{"formula": "Bi5Sb3Se12", "sg": "Pm", "case": "applied [100]–[010] shear of +5.4%", "xc": "r2SCAN+D3(BJ)", "energy relative to the unstrained cell [meV/atom]": 6.519, "shear stress [GPa]": 1.353}